First-principles data

Crystal & Case & Theory & Remark & Overall energy barrier without zero-point correction [eV] \\
\hline
C migration toward the interior of TiSi at its Si/Ti-terminated (210) facet & axes b < c < a, 1.0 C atoms/nm², from its most stable site up to 2.15 Å deep to that 2.15 to 4.3 Å deep & BEEF-vdW on rescaled rev-vdW-DF2 geometries & not checked against measurements; a host atom moved far off its site & 1.82 \\
out-diffusion of carbon at the (111) face of molybdenum & absorbed C (up to 2.15 Å deep) to adsorbed, each in its lowest-energy site, 1.9 atoms/nm² & BEEF-vdW on rescaled rev-vdW-DF2 geometries & the same calculation in rev-vdW-DF2 missed its lab check & 1.44 \\